First-principles data

the reaction SiH3CH3* → CH3* + SiH3* on Ni/Si-terminated NiSi(111) precovered with 2.6 PF3 per nm², 1.16 nm² cell; harmonic transition-state theory on r2SCAN+rVV10//rev-vdW-DF2 (remark: the same calculation in rev-vdW-DF2 missed its lab check on clean surfaces' barriers); log10 of the forward rate coefficient in s⁻¹ at 200 °C -3.8; log10 of the forward rate coefficient in s⁻¹ at 300 °C -1.1; log10 of the forward rate coefficient in s⁻¹ at 400 °C 0.8; 300 °C reverse rate constant per site at unit coverages, log10(k/s⁻¹) -13.1; log10(s_r) at 300 °C, with s_r the reactive sticking coefficient without blocking by the layer -13.3
bare WC(0001), ending in W, ordered monolayer of the thiol C10H5F17S (R-SH → RS* + ½ H2, R = 1H,1H,2H,2H-perfluorodecyl), 2.73 molecules per nm², 1 per cell; optB88-vdW on rev-vdW-DF2 geometries (remark: not checked against measurements; noisy by about 0.05 eV); bare-surface work function Φ_0 5.08 eV
perovskite BaTiO3 with 1 Zn and 2 Nb both substituting for Ti per 8 formula units, lowest arrangement found, stress-free, space group Cm; r2SCAN+rVV10 (remark: not checked against measurements); computed bandgap energy 2.22 eV
an O vacancy near the interface of SiO2 on the polar faces of 4H-SiC, 3.1 Å into the amorphous SiO2 from interface 1, the Si face, (0001), of 4H-SiC against SiO2, total charge 0, reaction: Si-Si + NH3 → Si-NH2 + H-Si; HISS + transition-state theory with a kT/h prefactor (remark: one path at one site in one model; the bonds that change differ from those named; an end point may not be fully relaxed; the products have a lower arrangement; not checked against measurements); decadic logarithm of the ZPVE-corrected rate constant of the reverse reaction in s⁻¹ at 125 °C -13.5; decadic logarithm of the ZPVE-corrected rate constant of the reverse reaction in s⁻¹ at 400 °C -2.5
4H-carborundum, titanium substituting for silicon neighboring fluorine substituting for carbon, 4H polytype, charge 0, spin 1/2, on the hexagonal site of Si and the quasi-cubic site of C, about Cs symmetry, nucleus: Ti with 3 C at 1.99 to 2.08 Å and 1 F at 2.02 Å, part of the defect and with the most spin; HSE (remark: transition-metal guests' couplings missed their lab check; the orbital term is left out, and may be large); axial component of the ⁴⁷Ti hyperfine tensor, (A∥ − a_iso)/2 10.4 MHz
CHF3/r-SnO2(110) (clean), coverage 0.78 per nm², intact; r2SCAN+rVV10; adsorbate net charge from Bader analysis 0.00 e; VL shift upon adsorption -0.27 eV
reaction Co(CO)4(g) + SiHCl3(g) + H2(g) → CoSi(s) + 4 CO(g) + 3 HCl(g); rev-vdW-DF2 (remark: this method missed its lab check, putting depositions too far uphill); E_elec(products) − E_elec(reactants) 3.39 eV; free energy change of the reaction at 200 °C, 1 bar of each gas 0.67 eV; free energy change of the reaction at 300 °C, 1 bar of each gas 0.14 eV; free energy change of the reaction at 400 °C, 1 bar of each gas -0.37 eV
unpassivated θ-TaN(0001), Ta-terminated, ordered monolayer of the thiol C10H5F17S (R-SH → RS* + ½ H2, R = 1H,1H,2H,2H-perfluorodecyl); r2SCAN+rVV10 on rev-vdW-DF2 geometries (remark: not checked against measurements; the uncoated surface has a lower, rebuilt form; a small difference, which magnifies errors); ΔE_rxn per additional molecule for a coverage change from 2.69 to 3.36 nm⁻² (exothermic if negative) -3.7 eV; ΔE_rxn per additional molecule for a coverage change from 3.36 to 3.84 nm⁻² (exothermic if negative) -4.5 eV
lone Ge ad-atom on Zr(0001); GGA-PBEsol (remark: not checked against measurements); E_b of the adatom relative to the free atom (negative = bound) -4.998 eV
clean RuAl(110) surface, ordered monolayer of the phosphonic acid C11H23O3P (R-PO(OH)2 → RPO3H* + ½ H2, R = undec-10-enyl), 3.19 molecules per nm², 2 per cell; BEEF-vdW on rev-vdW-DF2 geometries (remark: not checked against measurements; r2SCAN+rVV10's magnetism here may be an artefact); SAM formation energy per molecule vs the unfunctionalized surface and gas-phase precursor (negative if exothermic) -2.23 eV; bare-surface work function Φ_0 4.91 eV
alpha-cristobalite SiO2 (101) surface carrying 4.9 × 10¹⁴ single silanols/cm², band of the C-C stretch of CH3 bonded to C (mixed with the C-C stretch of CH2 bonded to C and Si; one mode per cell) at the reacting site after the step O-H* + Si(nPr)(OMe)3 → O-Si(nPr)(OMe)2* + MeOH, 1.6 nm² cell; GGA-PBEsol (remark: not checked against measurements; the product may have lower forms); infrared intensity per cell for polarization perpendicular to the surface 5.0 km/mol
the aqueous equilibrium [Hf(H3SiO4)(OH)(H2O)5]²⁺ ⇌ [Hf(H3SiO4)(OH)2(H2O)3]⁺ + H2O + H⁺, ligand, in any protonation state: silicate; ωB97M-V/SMD//B3LYP-D4 with no outer waters and a literature proton hydration energy (remark: this method missed its lab check; the method's mean absolute error on like measurements is 4.1 log units); dissociation constant (pKa, 25 °C) -4.0; standard Gibbs free energy of reaction at 25 °C -22.5 kJ/mol
a regular Si-Si bond with added F near the interface of Si4O5N2 on Si(001), 0.1 Å into the amorphous Si4O5N2 from interface 2; r²SCAN (remark: one site in one model; a lower state of another sort isn't counted; not checked against measurements); defect binding energy (positive if binding is favorable) relative to F_i placed 5.3 Å inside the Si, with the Fermi energy at the VBM of Si 0.76 eV
MgZn3Se4 (space group P-43m), interstitial W, an ordered alloy, with the pure elements as reservoirs; r2SCAN with HSE06 band edges (remark: a lower state may be missing; not checked against measurements); defect formation energy at mid-gap 5.08 eV; most stable charge state with the Fermi level at midgap 2 e
3C-SiC (space group F-43m) doped with 1.5×10²¹ cm⁻³ Tl occupying 3.12% of the C sites, periodically doped with neutral impurities, r2SCAN cell parameters from before doping, excluding SOC; LAK on r2SCAN geometries (remark: not checked against measurements); computed mean energy of the second-lowest minority-spin impurity band in the gap above the valence band edge 2.15 eV; computed E_min − E_VBM of the second-lowest minority-spin in-gap impurity band 2.02 eV; computed E_max of the second-lowest minority-spin gap-state band above the VB edge 2.40 eV; occupation of the second minority-spin in-gap impurity band counted up from the lowest 50 %; share of the second-lowest minority-spin impurity band in the gap residing on Tl 31 %; percentage of the second-lowest-energy minority-spin dopant-induced gap band residing on atoms next to thallium 26 %
GaN(0001) with an overlayer of Al2O3, Ga atom (bonded to 1 H at 1.65 Å and 3 N at 1.93 to 1.95 Å; bonded to the added H; 0.9 Å into the GaN from the interface at the Ga face (0001) of GaN) at an O vacancy with added H (charge +1; 0.7 Å into the amorphous Al2O3 from the interface at the Ga face (0001) of GaN) in a stack; HSE (remark: one small model of the interface; the glass has partly ordered); gallium partial atomic charge (IAO scheme, ground state) 0.74 e
Si-N cleavage reaction in silicon nitride wet etching by aqueous HF2⁻ (model cluster Si(NH2)2(OH)-NHSiH3), 2 further explicit waters, etchant at 1 mol/L, associative path; ωB97M-V/SMD//B3LYP-D4 (remark: this method missed its lab check); G(INT3, adduct) − G(separated reactants) at 25 °C 30.5 kJ/mol; ΔG‡ of TS4 measured from the separated reactants at 25 °C (Si–N scission and H transfer) 40.6 kJ/mol; ΔG of the product complex vs. separated reactants (25 °C) -43.3 kJ/mol
ferroelectric orthorhombic hafnium dioxide, hydrogen at an interstitial site neighboring carbon substituting for oxygen, charge +1, at a 3-fold site of O, C1 symmetry; r²SCAN; bond length r(H–C) in the defect centre 1.091 Å; total magnetic moment (spin contribution) 0 Bohr magnetons
the gas-phase protolysis MoCl4 + PH3 → Mo(PH2)Cl3 + HCl; ωB97X-D3(BJ); transition-state entropy relative to the separated reactants at 298 K and 1 bar for the triplet pathway -137.3 J/(mol K); ZPE correction to ΔH‡ (triplet surface, relative to separated reactants) -3.3 kJ/mol
gas-phase ion-pair formation e⁻ + SiCl(NMe2)3 → SiCl(NMe2)2⁻ + NMe2⁺ (rearranged) + e⁻; B2GP-PLYP-D3(BJ)//ωB97X-D3(BJ) (remark: not checked against measurements); 0 K thermochemical limit for the reaction 8.38 eV
O_i point defect near the interface of a-ZrO2 on a-Al2O3, 4.3 Å into the amorphous ZrO2 from interface 1, bonded to 1 O + 2 Zr at charge +2, bonded to 3 Zr at charge -2; HSE (remark: one site in one model; includes a wider rearrangement of the stack; the defect moves or rebonds away from this site; its depth differs with its charge; this method missed its lab check); (+2/0) charge transition level above the a-ZrO2 VBM 1.05 eV; CTL (+2/0) depth below the a-ZrO2 CBM 4.02 eV; (+2/0) charge transition level above the a-Al2O3 VBM 1.07 eV; CTL (+2/0) depth below the a-Al2O3 CBM 4.36 eV
the reaction NiCp(NO)(g) + 5 O2(g) → Ni(s) + 5 CO2(g) + 3/2 H2(g) + 1/2 N2(g) + H2O(g); ωB97M-V with measured sublimation enthalpies (remark: this method missed its lab check); change in enthalpy on reaction, ΔH, at 298 K -25.21 eV
hexagonal tantalum disilicide (TaSi2) (space group P6_222), free-standing 0.82 nm diameter [10-10] nanowire, 30 atoms per repeat, as Ta10Si20, 300 K, current along the wire; r²SCAN (remark: not checked against measurements); ballistic conductance for a Fermi level shift of -0.2 eV 3.03 G₀; ballistic conductance for a Fermi level shift of -0.1 eV 3.34 G₀; ballistic conductance for a Fermi level shift of +0.1 eV 2.98 G₀; ballistic conductance for a Fermi level shift of +0.2 eV 3.46 G₀
rock-salt magnesia, manganese substituting for magnesium, net spin 3 μB at charge +2 and 4 μB at charge +1; r2SCAN + one-dimensional multiphonon theory with HSE06 coupling (remark: the carrier changes its orbital on the way; other routes probably dominate; such values missed their lab check badly, and real capture can be far faster); hole-capture cross section of the +1 charge state at 300 K, direct multiphonon process 1.5e-22 cm²
aqueous-phase oxidation of Ga(OH)2(H2O)-PH2 (a cluster representing GaP) at the Ga-P bond by the HO2⁻ ion, 3 further explicit waters, etchant at 1 mol/L, multistep oxidation; ωB97M-V/SMD//B3LYP-D4 (remark: this method missed its lab check; probably too high, as this functional overestimates saddles with a long O-O bond; includes the metal's uptake of water; the metal may hold too few waters); ΔG(TS1) relative to reactants at infinite separation, P-O forms, O-O breaks, 2 H transfers, 25 °C 61.1 kJ/mol
amorphous Al2SiO5, reaction Al-O + NH3 → Al-NH2 + H-O of one molecule with one Al-O bond, at one 1.8 Å bond picked as typical, with the attacked Al bonded to 4 O, and the leaving O to 1 Si and 2 Al at angles of 92° and 138° to the bond; r2SCAN+rVV10 (remark: a learned potential made the glass; other bonds change too); zero-point vibrational energy correction for the pre-reactive complex with respect to the separated molecule and glass 0.15 eV; reaction-energy zero-point correction ΔZPE (free gas and pristine glass as reference) 0.13 eV
reaction CHCHCH* + O* → CHCHC* + OH* on the Rh(100) surface; r2SCAN+rVV10//rev-vdW-DF2 (remark: not checked against measurements); reaction energy with each species adsorbed separately 0.20 eV
amorphous InGaO_x (In/Ga = 2/1), O atom (bonded to 2 In and 1 Ga; 3.59 Å from the defect) at an O vacancy (charge 0; the missing O was bonded to 4 In; nearest metals In at 1.8 Å, In at 2.1 Å, In at 2.3 Å, In at 2.7 Å and Ga at 3.7 Å); HSE06 on r2SCAN geometries (remark: such values missed their lab check; a learned potential made the glass); ¹⁷O quadrupole coupling C_Q (eQV_zz/h) 5.72 MHz
ZrF4(100) in the β phase, reaction Zr(CH3CN)* + CH3CN(g) → Zr(CH3CN)2* at a top Zr atom (originally bonded to 6 F), 1.54 nm² cell; HSE06-D3(BJ)//r2SCAN+rVV10 (remark: not checked against measurements); reaction energy of the ligand uptake step -0.89 eV
bare In0.5Ga0.5As(110), etch step COF2(g) → COF (on 1 As) + F (on 1 In) (COF2 breaking its C-F bond), 1.46 nm² cell; r2SCAN+rVV10 (remark: the alloy is an ordered stand-in; the saddle covers only a later part of the step; so low a frequency is only rough); lower bound on the imaginary frequency of the transition state 179 cm^-1
non-crystalline In–Ga–Zn oxide with [In]:[Ga]:[Zn] = 10:1:1, O atom (bonded to 4 In; 3.03 Å from the defect) at interstitial H (charge +1; as a hydroxyl; nearest metals In at 2.6 Å, In at 2.6 Å, Zn at 2.7 Å, In at 2.8 Å and In at 3.3 Å); LAK on r2SCAN geometries (remark: such values missed their lab check; a learned potential made the glass); ¹⁷O quadrupole coupling C_Q (eQV_zz/h) 1.88 MHz
rutile GeO2 (P42/mnm) with Ta on 4.17% of the Ge sites (1.5×10²¹ cm⁻³), periodic array of neutral dopants, at the undoped r2SCAN lattice, no spin-orbit coupling; HSE06 on r2SCAN geometries (remark: this method missed its lab check; other states lie between the host-like edges); computed shift in bandgap energy from the undoped to the doped crystal (host-like band edges) 0.212 eV